Calculated properties

formula; symmetry; case; functional; result
aluminum diboride (AlB2); P6/mmm, no. 191; -; AM05; density of states N(E) averaged over approximately E_F ± 0.2 eV 0.125 states/eV per atom
MnAu7; I4/mmm; -; r²SCAN; volume 17.4 Å³/atom
BiCaBaBr; R-3m, no. 166; uniaxial [1-100] strain of -3%; LDA (VWN); hole conductivity effective mass (directional harmonic mean) 1.164 mₑ
Au2Ag3Pd5Mg2; Cm, no. 8; at 2.5 gigapascals; WC; density of states N(E) averaged over approximately E_F ± 0.4 eV 0.355 states/eV per atom